Computed values

Formula; Symmetry; Case; Functional; Remark; Result
RbGaCr2O8; #12; P(Cr) defect; r2SCAN with HSE06 band edges; -; "zero-phonon line (ZPL) for electron capture at q = 0 2.22 eV; Franck-Condon shift dFC for capture of an electron by a center of charge 0 0.88 eV; mean energy of the phonons coupled to electron capture by a center of charge 0 73 meV; lower bound on the Huang–Rhys factor S for electron capture in charge state 0 12.0; classical nonradiative multiphonon (NMP) barrier for electron capture in charge state 0 0.50 eV; photoluminescence peak energy for radiative recombination of a conduction-band electron with the defect in charge state 0 1.33 eV"
BaAl2Ge2; I4/mmm; (103) surface, ending in Al over Ge; r²SCAN; -; isotropic surface stress f (tensile positive) 0.9 N/m
K3DyAs2S8; C2/c; (11-1) surface, ending in half a plane of K over K and S; r2SCAN+rVV10; 4f levels left out; calculated surface bandgap Eg 2.01 eV
Cr3GaC; #221; (110) facet, CrGaC termination above 2 Cr; r²SCAN; -; work function φ 4.6 eV
Ba2P2TeO9; #2; (011) facet, O termination above O and Te, from the bulk band edges; r²SCAN; -; ionization potential (IP) 6.6 eV
ScV3O9; C2/c; (100) surface, ending in half a plane of Sc over O; r²SCAN; -; out-of-plane displacement of outer scandium atoms (positive away from the slab centre) -1.39 angstrom
AlB2-type YB2; P6/mmm; (10-10) surface, ending in half a plane of Y over B; r²SCAN; -; out-of-plane displacement of outer yttrium atoms (positive away from the slab centre) -0.01 angstrom
CaV2O6; #12; La(Ca) defect; r2SCAN with HSE06 band edges; -; "trap level Et − Ev (+/0) 3.45 eV; trap depth Ec − Et (+/0) 1.05 eV"
Na2UO2(BO3); #63; (110) facet, O termination above O; r2SCAN+U; -; "E_CBM − ESS (lowest unoccupied surface state) 0.36 eV; isotropic surface stress f (tensile positive) 0.5 N/m"
Ba2MgGa2P4; C2/m; -; r2SCAN with HSE06 band edges; -; n-type pinning energy below the conduction band minimum 0.16 eV
Cr2Ga0.75Ge0.25C; #194; chemically disordered alloy; r²SCAN; -; "average Cr–Ga nearest-neighbor distance 2.68 angstrom; average Cr–Ge nearest-neighbor distance 2.66 angstrom; mean separation between nearest-neighbor gallium atoms 2.95 angstrom; average Ga–Ge nearest-neighbor distance 2.99 angstrom; mean separation between nearest-neighbor germanium atoms 3.04 angstrom"
Ba4SrO5; I4/m; -; r²SCAN; -; "hull distance 15 meV per atom; cohesive energy per atom 5.20 eV atom⁻¹; volumetric mass density 5.82 g/cc"